DFT results

Compound & Symmetry & Method & Result \\
\hline
Au2GeY & Cmcm & r²SCAN & states at Fermi level with spin-orbit coupling 0.37 per eV per atom \\
Na5ClF4 & C2/m & HSE & theoretical band gap 6.07 eV \\
BaNb2O11P2 & R-3c & r²SCAN & field gradient Vzz (Ba) 3.04 ×10²¹ V/m²; field gradient's asymmetry (Ba) 0.00; quadrupole coupling size (Ba) 17.4 MHz; highest NQR line (Ba) 8.68 MHz; field gradient Vzz (Nb) -2.21 ×10²¹ V/m²; field gradient's asymmetry (Nb) 0.00 \\
Mg4P6Rh7 & Im-3m & r²SCAN & states at the Fermi level 0.26 per eV per atom \\
BSc3Tl & Pm-3m & r²SCAN & electrons per atom (filled shells, B 2p) 2.8; band centre from the Fermi level (filled shells, B 2p) -1.25 eV \\
C20H24N2O6 & P-1 & r2SCAN+rVV10 & electrons per atom (filled shells, N 2p) 2.9; band centre from the valence band top (filled shells, N 2p) -4.17 eV \\
IrSeSn & P21/c & r²SCAN & gap slope with pressure 4.8 meV/GPa; theoretical gap slope with log volume -0.63 eV; hydrostatic bulk modulus 131 GPa \\
La5Zn & P4/mmm & r²SCAN & elastic constant (C11) 57.5 GPa; elastic constant (C12) 8.1 GPa; elastic constant (C13) 22.0 GPa; elastic constant (C33) 41.9 GPa; elastic constant (C44) 29.0 GPa; elastic constant (C66) 7.2 GPa \\
FInO4W & C2/m & r²SCAN & energy of formation -2.28 eV/atom \\
DyInIr & P-62m & r²SCAN & states at Fermi level with spin-orbit coupling 0.61 per eV per atom \\
Sr2Pd5As3 & Ibam & r²SCAN & resistivity times mean free path along worst axis 41.4 ×10⁻¹⁶ Ω m² \\
C10H9ClN2O4 & P21 & r2SCAN+rVV10 & nearest neighbours (H–N) 1.01 Å; nearest neighbours (C–H) 1.08 Å; nearest neighbours (C–O) 1.21 Å; nearest neighbours (O–N) 1.22 Å; nearest neighbours (C–C) 1.38 Å; nearest neighbours (C–Cl) 1.81 Å \\